Calculated properties

According to PBEsol on HSE06 geometries, Hf on the Ga site in GaP (charge 0, spin 1/2, about D2 symmetry) has a sum of Ga atomic spin populations of 0.24 electrons, a sum of Hf atomic spin populations of 0.45 electrons and a sum of P atomic spin populations of 0.31 electrons.